When a single W adatom on Ru(0001) with Al in a quarter of its top layer is calculated with transition-state theory on RPBE with PBEsol's prefactor (remark: not checked against measurements; the added element's arrangement is assumed), the single-path hopping rate in the most favourable direction at 25 °C is 1e-12 s⁻¹, the single-path hopping rate in the most favourable direction at 100 °C is 8.5e-08 s⁻¹, the single-path hopping rate in the most favourable direction at 250 °C is 0.034 s⁻¹ and the single-path hopping rate in the most favourable direction at 400 °C is 44 s⁻¹.